| Crystal | Symmetry | Case | Method | Remark | Result |
|---|---|---|---|---|---|
| amorphous InGaZnO4 (cooled at 270 K/ps) | - | In atom (bonded to 6 O; 3.90 Å from the defect) at an O vacancy holding one H (charge -1; as H on metal; the missing O was bonded to 1 In, 1 Ga and 2 Zn; nearest metals Zn at 1.7 Å, Zn at 1.8 Å, Ga at 1.8 Å, In at 2.6 Å and Zn at 3.3 Å) | r²SCAN | such values missed their lab check, which had only other elements; a learned potential made the glass; it may ionize in a larger cell; metals trap two of the electrons, and in HSE06 such forms are almost never as stable as charge +1 | quadrupole coupling C_Q of ¹¹⁵In -149 MHz; field-gradient asymmetry η 0.65 |
| Mo(110)/w-Al₀.₆₇Sc₀.₃₃N(0001)/Mo(110) capacitor in short circuit | - | 8 cation planes thick, ordered alloy with zigzag chains of the rarer cation, bcc Mo strained to fit the film, abrupt single-domain model, with 1 N added for each outermost cation at its top interface, polarized away from the top interface | HSE06 band edges on the r2SCAN+rVV10 line-up | this method missed its lab check; an electrode reconstructed | electron barrier (interface that the polarization points away from) 2.47 eV; electron barrier (interface that the polarization points toward) 1.65 eV; hole barrier (interface that the polarization points away from) 1.60 eV; hole barrier (interface that the polarization points toward) 2.41 eV |
| an intermediate of the gas-phase ligand exchange WO2Cl2 + BH3 → WH(O)2Cl + BH2Cl | - | singlet, with both the old and the new bonds | ωB97X-D3(BJ) | - | B-Cl distance (bond that the reaction forms) 1.94 Å; B-Cl Mayer bond order (bond that the reaction forms) 0.76 |
| Ru₂Si | Pnma, #62 | vacancy on the Si sublattice | RPBE | not checked against measurements; its lowest form is Ru vacancy plus Ru on Si's site | binding energy (positive if they attract) (Ru vacancy and Ru on Si's site) 0.27 eV |
| reaction of adsorbed RuH₂ with adsorbed H to form adsorbed RuH and adsorbed H₂ on the Al-terminated (100) facet of RuAl | - | - | optB88-vdW//rev-vdW-DF2 | this method puts whole depositions too far uphill | reaction energy (each species adsorbed separately) 1.21 eV |
| MoHCp2 adsorbed on Mo(321) | - | - | r2SCAN+rVV10//rev-vdW-DF2 | the same calculation in rev-vdW-DF2 missed its lab check; some starts fell apart, so it may be short-lived | formation energy (against Mo(s), CH4(g) and H2(g)) 7.77 eV |
| Ru(0001) (clean surface) | - | ordered monolayer of the phosphonic acid C11H26NO3P (R-PO(OH)2 → RPO3H* + ½ H2, R = 11-aminoundecyl), 4.54 molecules per nm², 2 per cell | BEEF-vdW on rev-vdW-DF2 geometries | not checked against measurements | reaction energy per molecule (from the uncoated surface and the gas, negative if favourable) -2.16 eV; work function of the uncoated surface 5.23 eV |
| GaMe3 adsorbed on amorphous SiO2 with 4.1 F per nm² | - | coverage 0.69 per nm², intact | r2SCAN+rVV10 | not checked against measurements; one small patch, and a learned potential made the glass; the surface is metastable, as it has a lower form | adsorption energy (negative if bound) -0.56 eV |
| c-BN | - | B interstitial, charge +2, spin 1/2, about C3v symmetry, nucleus: N with 4 B at 1.54 to 1.58 Å, 3.54 Å from the atom with the most spin, mean of 3 alike | HSE | this charge is never the stable one | principal ¹⁴N hyperfine value (smallest in size) 5.17 MHz; principal ¹⁴N hyperfine value (middle in size) 5.22 MHz; principal ¹⁴N hyperfine value (largest in size) 5.90 MHz; core-polarization part of the isotropic ¹⁴N hyperfine coupling -0.02 MHz |
| Pd at the Σ3 symmetric tilt boundary with (112) boundary plane and [1-10] tilt axis in fcc Cu | - | one solute atom per 0.63 nm² | r²SCAN | not checked against measurements | free-surface segregation energy from a substitutional site in bulk Cu (negative if bound) (solute at its most stable site on either fracture surface) -0.14 eV |
| am-In₂O₃ | - | O atom (bonded to 4 In; to 3 In without the defect; 2.86 Å from the defect) at interstitial H (charge -1; as H on metal; nearest metals In at 1.9 Å, In at 2.0 Å, In at 2.8 Å, In at 2.8 Å and In at 3.3 Å) | HSE06 on r2SCAN geometries | such values missed their lab check; a learned potential made the glass; usually not the lowest form at this charge | quadrupole coupling C_Q of ¹⁷O -3.94 MHz |
| gas-phase dissociative ionization e⁻ + SnH2(NHMe2) → SnH2 + HNMe2⁺ + 2 e⁻ | - | - | CCSD(T)//ωB97X-D3(BJ) | not checked against measurements | thermochemical threshold energy at 0 K 9.37 eV |
| gaseous Al(CF3)Cl2 | - | name: dichloro(trifluoromethyl)aluminium | ωB97M-V//ωB97X-D3(BJ) | - | change in the cation's energy on relaxing from the neutral's geometry -1.27 eV; change in the anion's energy on relaxing from the neutral's geometry -1.40 eV |
| bare (-111) surface of monoclinic HfO₂ | - | etch step CH3Cl(g) → CH3 (on 1 O) + Cl (on 1 Hf) (CH3Cl breaking its C-Cl bond), 1.31 nm² cell | RPBE//r2SCAN+rVV10 | not checked against measurements | activation barrier (from the adsorbed state) 1.41 eV; transition-state energy (relative to the separated reactants) 1.51 eV; reverse barrier 2.23 eV; overall barrier (largest rise from any state to a later one) 1.51 eV |
| otherwise H-covered Si(110) | - | reaction Si3H8(g) → Si3H7* + H* (dissociative adsorption) at two bonded surface atoms (bare Si and bare Si), 1.25 nm² cell | transition-state theory on HSE06-D3(BJ)//r2SCAN+rVV10 with a ωB97M-V cluster correction | r2SCAN+rVV10 missed its lab check on barriers | log10 of the rate constant of crossing the barrier in s⁻¹ (from the adsorbed state, 800 °C) 9.6; log10 of the rate constant of crossing the barrier in s⁻¹ (from the adsorbed state, 1000 °C) 10.0 |
| initially bare Rh(100), after adsorbing 13.9 O per nm² | - | removal of one surface atom as Rh(g), 1.15 nm² cell | RPBE//r2SCAN+rVV10 | not checked against measurements; a rebuilt layer, which a real surface needn't reach; an upper bound; its electronic state is in doubt; r2SCAN+rVV10's magnetism here may be an artefact | removal energy (at the easiest site found, with any ligands taken from the surface) 6.56 eV |
| ScSn2 | I41/amd | r2SCAN structure | r2SCAN + Boltzmann transport with a constant mean free path | not checked against measurements | transverse orbital magnetoresistance Δρ/ρ (averaged over three axes, with field times mean free path at 100 T nm) 4.4 %; transverse orbital magnetoresistance Δρ/ρ (averaged over three axes, with field times mean free path at 1000 T nm) 91 %; longitudinal orbital magnetoresistance Δρ/ρ (averaged over three axes, with field times mean free path at 100 T nm) 1.8 %; longitudinal orbital magnetoresistance Δρ/ρ (averaged over three axes, with field times mean free path at 1000 T nm) 24 % |
| gaseous GeCl2(CO) | - | name: carbonyldichlorogermanium | B2GP-PLYP-D3(BJ)//ωB97X-D3(BJ) | not checked against measurements | vertical ionization energy 10.04 eV; adiabatic ionization energy 9.46 eV; vertical electron affinity 0.50 eV; adiabatic electron affinity 1.34 eV; anion vertical detachment energy 1.94 eV |
| RhAl | Pm-3m | randomly placed interstitial H atoms, 6.1 per 100 lattice sites, atoms at rest, averaged over directions | LDA + Kubo-Greenwood on PBEsol geometries | not checked against measurements | residual resistivity 24.5 μΩ cm; residual resistivity per defect concentration 4.0 μΩ cm per % of sites |
| the gas-phase reaction [Ca(OEt)2]2 → 2 Ca(OEt)2 | - | - | CCSD(T)//PBE0-D3(BJ) | not checked against measurements | dissociation enthalpy at 298 K 252.2 kJ/mol |
| SiCl on CsCl-type RuSi(110) with mixed Ru/Si termination | - | 0.97 nm² cell | optB88-vdW//rev-vdW-DF2 | not checked against measurements | mean formation energy per adsorbate (1.0 per nm², against SiH4(g), HCl(g) and H2(g)) -1.45 eV; mean formation energy per adsorbate (3.1 per nm², against SiH4(g), HCl(g) and H2(g)) -1.46 eV; mean formation energy per adsorbate (4.1 per nm², against SiH4(g), HCl(g) and H2(g)) -1.47 eV; mean formation energy per adsorbate (5.1 per nm², against SiH4(g), HCl(g) and H2(g)) -1.45 eV; mean formation energy per adsorbate (6.2 per nm², against SiH4(g), HCl(g) and H2(g)) -1.42 eV; mean formation energy per adsorbate (7.2 per nm², against SiH4(g), HCl(g) and H2(g)) -1.39 eV |
| NiSi₂ | Fm-3m, #225 | H atoms dispersed at random in the lattice interstices, 2.9 per 100 lattice sites | GGA-PBEsol | - | density of states at the Fermi level 0.23 states/(eV atom) |
| Pca2_1 Hf₀.₅Zr₀.₅O₂:W with 6.25% W and 3.12% charge-compensating vacancies, both on the cation sublattice | - | stress-free, one quasi-random Zr15Hf14W2O64 cell, uniform polarization reversal through the tetragonal structure | r2SCAN+rVV10 | not checked against measurements; the tetragonal structure is distorted | switching barrier 49.3 meV per formula unit; energy of the reversed state relative to the start, with the dopants left in place 2.9 meV per formula unit; spontaneous polarization (half the charge switched along c) 54.3 μC/cm² |
| free-standing (111) slab of polar orthorhombic (Pca21) Hf₀.₅Zr₀.₅O₂ with 2 cation layers | - | polar axis c, Hf and Zr in alternate planes, with 4 × (O replaced by 2 F) on each face per 45 Å² cell | r2SCAN on r2SCAN+rVV10 geometries | not checked against measurements; includes the effect of the field from its faces' net charge; it may have no barrier to the lower form; only metastable | excess energy per surface area (mean of both faces, relative to the crystal and free HF and H2O at 0 K) -0.899 J/m²; energy relative to the bulk monoclinic (P21/c) phase and free HF and H2O at 0 K -581.8 meV per cation; energy change from the bare film (per O replaced by 2 F, taking up HF and giving off H2O, negative if favorable) -1.557 eV |
| clean TiN(100) | - | reaction Ru(EtCp)(dmpd) → Ru(dmpd)* + EtCp* (Ru(EtCp)(dmpd) = (2,4-dimethylpentadienyl)(ethylcyclopentadienyl)ruthenium), 1.16 nm² cell, gas at 10 Pa | transition-state theory on rev-vdW-DF2//r2SCAN+rVV10 | this method missed its lab check on sticking probabilities; a higher saddle may lie on the way; a lower path may exist; crowded by its periodic images; with estimated vibrations | log10 of the rate constant of the reaction from the adsorbed state in s⁻¹ (250 °C) -1.2 |
| gas-phase abstraction Ru(chd)(CO)3 + CH3 → Ru(cyclo[CH2CHCHCHCHCH])(CO)3 + CH4 | - | chd: 1,3-cyclohexadiene | PW6B95-D3(BJ)//ωB97X-D3(BJ) | the same calculation in ωB97M-V missed its lab check on activation energies | activation enthalpy at 298 K (from separated reactants, doublet path) 22.3 kJ/mol |
| reaction Mo((CH3)3CN)2(CH3NCH2)(N(CH3)2)* → Mo((CH3)3CN)2(N(CH3)2)* + CH3NCH2* on Si-terminated tetragonal MoSi2(112) | - | - | optB88-vdW//rev-vdW-DF2 | the same calculation in rev-vdW-DF2 missed its lab check | activation barrier from the adsorbed reactant 0.32 eV |
| the gas-phase dissociative ionization e⁻ + CH2ClI → CHClI⁺ + H + 2 e⁻ | - | - | PBE0-D3(BJ)//ωB97X-D3(BJ) | - | thermochemical threshold energy at 0 K 11.95 eV |
| zincblende GaAs | F-43m, #216 | interstitial Ir, net spin 1 μB at charge +2 and 2 μB at charge +1 | DD-r2SCAN | the spin is unsure | transition level above valence band (+2/+1) 0.19 eV; transition level below conduction band (+2/+1) 1.16 eV |
| NiAl(110) with 1.1 Cl per nm² on its terrace | - | etch step *NiCl + *Cl → NiCl2(g) (the Ni is an adatom, and takes Cl from the terrace), 0.92 nm² cell | RPBE//r2SCAN+rVV10 | not checked against measurements; the open-shell product is less sure; the saddle may be that of another motion | overall barrier (largest rise from any state to a later one, desorption included) 1.81 eV |
| amorphous multicomponent oxide with In, Ga and Zn cations in a mole ratio of 3:1:1 | - | O atom (bonded to 4 In; 3.11 Å from the defect) at an O vacancy holding one H (charge +1; as H on metal; the missing O was bonded to 1 In and 3 Zn; nearest metals In at 2.0 Å, Zn at 2.1 Å, Zn at 2.2 Å, Zn at 2.7 Å and Zn at 3.2 Å) | r²SCAN | such values missed their lab check; a learned potential made the glass; the sign means little, as η is near 1 | quadrupole coupling C_Q of ¹⁷O -2.50 MHz; field-gradient asymmetry η 0.98 |
| amorphous ternary oxide containing indium and zinc in a mole ratio of 1 to 5 | - | O atom (neighbours Zn at 1.89 Å (which has 4 O), Zn at 1.92 Å (4 O), Zn at 1.96 Å (4 O), Zn at 2.04 Å (5 O); 3.36 Å from the defect) at an O vacancy (charge +2; the missing O was bonded to 4 Zn; nearest metals Zn at 1.7 Å, Zn at 2.1 Å, Zn at 2.9 Å, Zn at 2.9 Å and Zn at 3.0 Å) | LAK ΔSCF on r2SCAN geometries | not checked against measurements; a learned potential made the glass; without the cell's charged background, about 0.2 eV higher per unit of positive charge | core-level O 1s binding-energy shift (relative to its element's mean in the defect-free film) -0.46 eV |